Simulation summary

[r2SCAN+rVV10] NbCoSe2 (space group P-4m2), +1.2% biaxial strain in the (001) plane: average in-plane stress (σ_xx + σ_yy)/2 (tensile > 0) = 1.652 GPa
[PBEsol] LaNd₂SnO (space group P4/mmm, No. 123), (001)-plane biaxial strain: -1%: average in-plane stress (σ_xx + σ_yy)/2 (tensile > 0) = -2.013 GPa